First-principles data

bare W(110) surface, reaction AlMe2(OiPr) → AlC4H10O* + CH3* (AlMe2(OiPr) = isopropoxodimethylaluminium), in-plane cell area 1.13 nm² | rev-vdW-DF2//r²SCAN+rVV10 (remark: r2SCAN+rVV10 missed its lab check on barriers; an unconfirmed saddle) | ETS − EIS, with the adsorbed state as initial state (IS): 0.03 eV | ΔE‡ relative to the separated reactants: -2.55 eV
a-InGaZnO4 obtained at a quenching rate of 270 K ps⁻¹, O atom (bonded to 1 In and 2 Ga; 3.51 Å from the defect) at an O vacancy holding one H (charge -1; as H on metal; the missing O was bonded to 1 In, 1 Ga and 1 Zn; nearest metals Zn at 1.5 Å, Ga at 2.0 Å, In at 2.8 Å, In at 3.2 Å and Ga at 3.3 Å) | LAK on r²SCAN geometries (remark: such values missed their lab check; a learned potential made the glass; it may ionize in a larger cell; metals trap two of the electrons, and in HSE06 such forms are almost never as stable as charge +1) | ¹⁷O quadrupole coupling C_Q (eQV_zz/h): 4.84 MHz
amorphous In-Ga-Zn oxide (In:Ga:Zn = 1:4:1), O atom (bonded to 3 Ga and 1 Zn; 2.79 Å from the defect) at interstitial H (charge +1; as a hydroxyl; nearest metals Ga at 2.3 Å, Zn at 2.5 Å, Ga at 2.5 Å, Ga at 2.5 Å and Zn at 2.8 Å) | LAK on r²SCAN geometries (remark: such values missed their lab check; a learned potential made the glass) | ¹⁷O quadrupole coupling C_Q (eQV_zz/h): 2.53 MHz
β-Ga2O3 [C2/m, #12], Mn(Ga), energetically preferred configuration in each charge state | DD-r²SCAN (remark: not checked against measurements) | defect relaxation volume in charge state +1 at EF = E_VBM: -2.7 Å3 | relaxation volume ΔV_rel of the +1 charge state, Fermi energy at the conduction band edge: 4.5 Å3